Computed values

Compound & Space group & Method & Result \\
\hline
CdSe$_{3}$TeZn$_{3}$ & Pm & MACE-MPA-0 (machine-learned potential) & Voigt–Reuss–Hill shear modulus 20.55 GPa; aggregate Young's modulus Y (VRH) 53.99 GPa; maximum zone-centre phonon frequency ω$_{max}$ of the modelled cell 198.7 cm^-1; E$_{mix}$ (ref. CdZn$_{3}$Se$_{4}$ and CdZn$_{3}$Te$_{4}$, both Pmm2) 16.87 meV/atom; Poisson's ratio from the Hill-averaged bulk and shear moduli 0.314; longitudinal acoustic velocity (polycrystalline average) 3.802 km s⁻¹ \\
GaRhV$_{6}$ & Pm$\bar{3}$ & r²SCAN & formation enthalpy -0.31 eV per atom \\